DFT results

one-SH-one-H-per-dimer Ge(100)-(2×1) with all SH on the same side of the row, etch step (*Ge)2(*GeH)Ge(SH) + HF(g) + HF(g) → (*Ge)2GeF(SH) + *GeH2 + HF(g) (HF breaking the Ge-Ge dimer bond, with a second HF as the proton's relay), site Ge coordinated initially by S (2.26 Å) plus Ge (2.45, 2.46, 2.50 Å), 1.28 nm² surface cell by r2SCAN+rVV10 (remark: the relay never takes the proton) -> ΔE<sub>ZPE</sub> for the barrier measured from the adsorbed state -0.11 eV, ZPVE correction to the saddle-point energy relative to isolated reactants 0.01 eV
(101) surface of α-cristobalite SiO<sub>2</sub> with a single-silanol density of 4.9 nm⁻², etch step (*O)Si(CH3)3 + HF(g) + H2O(g) → *OH + H2O(g) + SiF(CH3)3(g) (HF breaking the last Si-O back bond, with H2O as the proton's relay), 1.63 nm² surface cell by r2SCAN+rVV10 -> zero-point vibrational energy (ZPVE) correction to the barrier height from the adsorbed state -0.07 eV, ΔE<sub>ZPE</sub> of the transition state vs. separated reactants 0.15 eV, zero-point energy correction to the co-adsorption energy of the two reactant molecules 0.22 eV, zero-point correction ΔE<sub>ZPE</sub> to the energy of reaction from isolated reactants to isolated products 0.05 eV
β-Si<sub>3</sub>N<sub>4</sub>(0001) with surface densities of 6.0 NH<sub>2</sub>/nm² and 6.0 NH/nm², etch step (*N)2SiF2 + HF(g) + H2O(g) → (*N)SiF3 + *NH + H2O(g) (HF breaking the Si-N back bond, with H2O as the proton's relay; once the site has reacted with 1 HF; the site also has a dative bond to *NH2), 1.50 nm² surface cell by r2SCAN+rVV10 -> ΔE<sub>ZPE</sub> for the barrier measured from the adsorbed state 0.03 eV, ZPVE correction to the saddle-point energy relative to isolated reactants 0.19 eV, reaction ZPE change, ΔZPE_rxn (separated products minus separated reactants) 0.15 eV